{"compound": "CoRu3Ga4", "space_group": "P4/mmm", "method": "DFT (r2SCAN)", "number of electrons in occupied 3d states per Co atom": 8.0, "barycentre of the filled part of the Co 3d band referenced to the Fermi energy [eV]": -1.65, "number of electrons in occupied 4d states per Ru atom": 7.5, "barycentre of the filled part of the Ru 4d band referenced to the Fermi energy [eV]": -2.10, "number of electrons in occupied 4s states per Ga atom": 1.0, "barycentre of the filled part of the Ga 4s band referenced to the Fermi energy [eV]": -7.54}
{"compound": "InRh2Zn", "space_group": "P4/mmm", "method": "DFT (r2SCAN)", "number of electrons in occupied 5p states per In atom": 2.2, "barycentre of the filled part of the In 5p band referenced to the Fermi energy [eV]": -3.86}
{"compound": "Hf2Ta4Ge3C3", "space_group": "C2/c", "method": "DFT (r2SCAN)", "number of electrons in occupied 5d states per Hf atom": 3.1, "number of electrons in occupied 5d states per Ta atom": 3.9, "barycentre of the filled part of the Ta 5d band referenced to the Fermi energy [eV]": -3.69, "number of electrons in occupied 4s states per Ge atom": 1.4, "barycentre of the filled part of the Ge 4s band referenced to the Fermi energy [eV]": -9.22, "number of electrons in occupied 4p states per Ge atom": 2.8}
{"compound": "Ca6Si2O", "space_group": "Fm-3m", "method": "DFT (r2SCAN)", "number of electrons in occupied 3p states per Si atom": 4.4, "normalized first moment of the occupied Si 3p projected density of states about the VBM [eV]": -1.31, "number of electrons in occupied 2p states per O atom": 5.4, "normalized first moment of the occupied O 2p projected density of states about the VBM [eV]": -5.20}
{"compound": "Ag4CaY3", "space_group": "P4/mmm", "method": "DFT (r2SCAN)", "number of electrons in occupied 4d states per Y atom": 2.2, "barycentre of the filled part of the Y 4d band referenced to the Fermi energy [eV]": -1.86, "number of electrons in occupied 4d states per Ag atom": 9.8, "barycentre of the filled part of the Ag 4d band referenced to the Fermi energy [eV]": -5.15}
{"compound": "GaNa5Sn2", "space_group": "P21/m", "method": "DFT (r2SCAN)", "number of electrons in occupied 5p states per Sn atom": 3.6, "normalized first moment of the occupied Sn 5p projected density of states about the VBM [eV]": -1.29}
{"compound": "Ge3MgPd4Y2", "space_group": "P-4m2", "method": "DFT (r2SCAN)", "number of electrons in occupied 4p states per Ge atom": 3.1, "barycentre of the filled part of the Ge 4p band referenced to the Fermi energy [eV]": -3.22}
{"compound": "GeKO5Pa", "space_group": "C2/c", "method": "DFT (r2SCAN)", "number of electrons in occupied 3p states per K atom": 6.0, "normalized first moment of the occupied K 3p projected density of states about the VBM [eV]": -11.00, "number of electrons in occupied 6d states per Pa atom": 1.6, "normalized first moment of the occupied Pa 6d projected density of states about the VBM [eV]": -2.82, "number of electrons in occupied 5f states per Pa atom": 1.5, "normalized first moment of the occupied Pa 5f projected density of states about the VBM [eV]": -1.63}
{"compound": "HO12P4Tb", "space_group": "P21/c", "method": "DFT (r2SCAN)", "number of electrons in occupied 5d states per Tb atom": 1.1, "normalized first moment of the occupied Tb 5d projected density of states about the VBM [eV]": -3.36, "number of electrons in occupied 1s states per H atom": 0.4, "normalized first moment of the occupied H 1s projected density of states about the VBM [eV]": -7.27, "number of electrons in occupied 3p states per P atom": 1.1, "normalized first moment of the occupied P 3p projected density of states about the VBM [eV]": -5.64}
{"compound": "AgGa4Ir", "space_group": "Cmmm", "method": "DFT (r2SCAN)", "number of electrons in occupied 5d states per Ir atom": 8.1, "barycentre of the filled part of the Ir 5d band referenced to the Fermi energy [eV]": -3.35, "number of electrons in occupied 4d states per Ag atom": 9.7, "barycentre of the filled part of the Ag 4d band referenced to the Fermi energy [eV]": -5.49, "number of electrons in occupied 4s states per Ga atom": 1.1, "barycentre of the filled part of the Ga 4s band referenced to the Fermi energy [eV]": -6.72}
{"compound": "Na2CuV2O4F6·2H2O", "space_group": "P21/c", "method": "r2SCAN+U", "number of electrons in occupied 3d states per Cu atom": 9.1, "normalized first moment of the occupied Cu 3d projected density of states about the VBM [eV]": -2.86, "number of electrons in occupied 3d states per V atom": 2.8, "normalized first moment of the occupied V 3d projected density of states about the VBM [eV]": -3.37, "number of electrons in occupied 2p states per O atom": 4.8, "normalized first moment of the occupied O 2p projected density of states about the VBM [eV]": -2.75}
{"compound": "Fe2LaMgO6", "space_group": "P1", "method": "r2SCAN+U", "number of electrons in occupied 5d states per La atom": 1.2, "normalized first moment of the occupied La 5d projected density of states about the VBM [eV]": -3.31, "number of electrons in occupied 4f states per La atom": 0.2, "normalized first moment of the occupied La 4f projected density of states about the VBM [eV]": -2.32, "number of electrons in occupied 3d states per Fe atom": 5.6, "normalized first moment of the occupied Fe 3d projected density of states about the VBM [eV]": -5.84}
{"compound": "Ba2NiRhSi2", "space_group": "P-4m2", "method": "r2SCAN+rVV10", "number of electrons in occupied 3p states per Si atom": 3.3, "barycentre of the filled part of the Si 3p band referenced to the Fermi energy [eV]": -2.98}
{"compound": "La2PdCu6Al3", "space_group": "P2/m", "method": "DFT (r2SCAN)", "number of electrons in occupied 5d states per La atom": 2.4, "barycentre of the filled part of the La 5d band referenced to the Fermi energy [eV]": -2.43, "number of electrons in occupied 4f states per La atom": 0.2, "barycentre of the filled part of the La 4f band referenced to the Fermi energy [eV]": -2.12, "number of electrons in occupied 4d states per Pd atom": 9.4, "barycentre of the filled part of the Pd 4d band referenced to the Fermi energy [eV]": -3.25}
{"compound": "Hg3La4Ni2", "space_group": "P2/m", "method": "DFT (r2SCAN)", "number of electrons in occupied 5d states per Hg atom": 9.8, "barycentre of the filled part of the Hg 5d band referenced to the Fermi energy [eV]": -7.60}
{"compound": "Al3Cu2Sr4", "space_group": "C2/m", "method": "DFT (r2SCAN)", "number of electrons in occupied 3d states per Cu atom": 9.8, "barycentre of the filled part of the Cu 3d band referenced to the Fermi energy [eV]": -3.28, "number of electrons in occupied 3p states per Al atom": 3.0, "barycentre of the filled part of the Al 3p band referenced to the Fermi energy [eV]": -2.02}
{"compound": "Nd2O2Se", "space_group": "P-3m1", "method": "DFT (r2SCAN)", "number of electrons in occupied 5d states per Nd atom": 1.4, "normalized first moment of the occupied Nd 5d projected density of states about the VBM [eV]": -2.98, "number of electrons in occupied 2p states per O atom": 4.9, "normalized first moment of the occupied O 2p projected density of states about the VBM [eV]": -2.83, "number of electrons in occupied 4p states per Se atom": 4.7, "normalized first moment of the occupied Se 4p projected density of states about the VBM [eV]": -1.47}
{"compound": "In2Ir2RhSnY3", "space_group": "Amm2", "method": "DFT (r2SCAN)", "number of electrons in occupied 5s states per In atom": 1.1, "barycentre of the filled part of the In 5s band referenced to the Fermi energy [eV]": -6.03, "number of electrons in occupied 5p states per In atom": 2.1, "barycentre of the filled part of the In 5p band referenced to the Fermi energy [eV]": -2.74, "number of electrons in occupied 5s states per Sn atom": 1.3, "barycentre of the filled part of the Sn 5s band referenced to the Fermi energy [eV]": -8.05}
{"compound": "Ag3Au7Sn2", "space_group": "P2/m", "method": "DFT (r2SCAN)", "number of electrons in occupied 5p states per Sn atom": 2.8, "barycentre of the filled part of the Sn 5p band referenced to the Fermi energy [eV]": -3.62}
{"compound": "Ag5La4Sb7", "space_group": "I-42m", "method": "r2SCAN+rVV10", "number of electrons in occupied 5s states per Sb atom": 1.6, "barycentre of the filled part of the Sb 5s band referenced to the Fermi energy [eV]": -9.24, "number of electrons in occupied 5p states per Sb atom": 3.6, "barycentre of the filled part of the Sb 5p band referenced to the Fermi energy [eV]": -2.44}
{"compound": "NiV2(NH3)2O6", "space_group": "Pnma", "method": "r2SCAN+U", "number of electrons in occupied 2p states per N atom": 4.3, "normalized first moment of the occupied N 2p projected density of states about the VBM [eV]": -5.19, "number of electrons in occupied 1s states per H atom": 0.4, "normalized first moment of the occupied H 1s projected density of states about the VBM [eV]": -6.50}
{"compound": "BiCaF6K", "space_group": "P-6", "method": "DFT (r2SCAN)", "number of electrons in occupied 2p states per F atom": 5.7, "normalized first moment of the occupied F 2p projected density of states about the VBM [eV]": -2.11}
{"compound": "Au6La2Si3", "space_group": "P-62m", "method": "DFT (r2SCAN)", "number of electrons in occupied 3p states per Si atom": 3.1, "barycentre of the filled part of the Si 3p band referenced to the Fermi energy [eV]": -3.73}
{"compound": "BaCu4O8SrY", "space_group": "Amm2", "method": "DFT (r2SCAN)", "number of electrons in occupied 5p states per Ba atom": 5.9, "barycentre of the filled part of the Ba 5p band referenced to the Fermi energy [eV]": -11.39, "number of electrons in occupied 4d states per Y atom": 1.2, "barycentre of the filled part of the Y 4d band referenced to the Fermi energy [eV]": -3.88, "number of electrons in occupied 3d states per Cu atom": 9.2, "barycentre of the filled part of the Cu 3d band referenced to the Fermi energy [eV]": -2.91}